Simulation summary

## SiO2 (silica) (space group C222)
DFT-r2SCAN results
nearest neighbours (Si–O): 1.60 Å

## BaMgAgSn2 (space group I-4m2)
DFT-r2SCAN results
interband ε2 (0.5 eV): 9.3
interband ε2 (0.75 eV): 15
interband ε2 (1 eV): 9.8
interband ε2 (1.25 eV): 19
interband ε2 (1.5 eV): 19
interband ε2 (2 eV): 15

## ScFeGe (space group P4/nmm)
DFT-r2SCAN results
elastic constant (C11): 167 GPa
elastic constant (C12): 91.0 GPa
elastic constant (C13): 61.3 GPa
elastic constant (C33): 205 GPa
elastic constant (C44): 62.1 GPa
elastic constant (C66): 112 GPa

## La3NiGa (space group C2/m)
DFT-r2SCAN results
volume: 26 Å³/atom